## Pd1 Rh1 Y1 Zn1 in F$\bar{4}$3m
PBEsol results
volume: 16.5 Å³ per atom

## Hf1 In2 Zn1 in I$\bar{4}$m2
HISS results
volume: 20.4 Å³ per atom

## TaRuNiCu in Pmmm, -0.8% biaxial strain in the (001) plane
PET-OMat-S (machine-learned potential) results
volume: 13.4 Å³ per atom

## I1 Mg1 O6 Tl1 in P312, under an applied pressure of 12 GPa
LDA results
volume: 10.9 Å³ per atom

## Co1 Ir1 V1 in P6$_{3}$/mmc, +0.75% biaxial strain parallel to (0001)
PBEsol results
volume: 12.3 Å³ per atom

## N4 Nb2 Ti1 W1 in P3m1
HSE06 results
volume: 10.2 Å³ per atom

## Al4 Pt1 Si1 in P4/mmm
rev-vdW-DF2 results
volume: 17.6 Å³ per atom

## C1 Ge2 Si1 Sn4 in Amm2, -0.8% axial strain in the [100] direction
LDA results
volume: 23.6 Å³ per atom